Computed values

According to HSE06, Cu in an interstitial position (Cu_i) in cubic boron monoarsenide (charge +1) has a Cu-B bond length (4 nearest B atoms) of 2.13 Å, a Cu–B bond-stretching force constant (4 nearest B neighbours) of 4.2 eV/Å², a Cu-As bond length (6 nearest As atoms) of 2.47 Å and a Cu–As bond-stretching force constant (6 nearest As neighbours) of 3.9 eV/Å². According to HSE06 ΔSCF on r2SCAN+rVV10 geometries, a surface O atom (bonded to 2 Si, and to Hf of the adsorbate; 0.5 Å below the adsorbate-free surface's top heavy atom) beside intact adsorbed Hf(NEtMe)4 on dried amorphous SiO2, with strained, exposed Si and 1.4 free OH per nm² (coverage 0.69 per nm²) (remark: its lab check passed, but had no case like this; one small patch, and a learned potential made the glass; the surface is metastable, as it has a lower form; at best metastable, as a reacted form is lower) has an O 1s BE (vs. E_vac of the adsorbate-free surface, one-point calibration to experiment) of 537.33 eV and an O 1s CLS relative to the substrate component of -0.83 eV. At the r2SCAN level, a disordered bcc W0.75Mo0.25 alloy slipped on (110) by half the Burgers vector 1/2[1-11] (without segregation) (remark: not checked against measurements) shows a GSFE of 1857 mJ/m². According to r2SCAN, Ta4AlC3 MAX phase (r2SCAN structure) has a ρ₀λ product along a (constant mean free path approximation) of 15.8 ×10⁻¹⁶ Ω m², a ρλ along the c axis at constant λ of 22.1 ×10⁻¹⁶ Ω m² and a ρλ product (constant mean free path, from the direction-averaged conductivity) of 17.5 ×10⁻¹⁶ Ω m². According to HSE06, Re on C's site in C (Fd-3m) (in its lowest form at each charge) has a triply degenerate eigenvalue of the elastic dipole tensor (q = +1, E_F = E_v, > 0 for dilatation of the crystal) of 42.1 eV. At the HSE06 on r2SCAN geometries level, an O atom (bonded to 3 In and 1 Zn at 2.02 to 2.30 Å) in non-crystalline In–Ga–Zn oxide with [In]:[Ga]:[Zn] = 3:2:1 (defect-free, quenched sample 1) (remark: such values missed their lab check; a learned potential made the glass; the sign means little, as η is near 1) shows an oxygen-17 quadrupolar coupling C_Q of 2.21 MHz. According to rev-vdW-DF2, CCHCHCHCC on the (111) surface of rhodium (remark: this method missed its lab check) has an E_form using CH4 gas and H2 gas as references of 6.35 eV. According to HSE06, S on Si's site next to interstitial N in diamond cubic Si (Fd-3m) (net spin 0 μB at charge +1 and 1 μB at charge 0) (remark: depends on the cell's size; such barriers missed their lab check, and real ones can be far lower) has a nonradiative electron capture barrier in the Marcus approximation, charge state +1 before capture of 0.00 eV.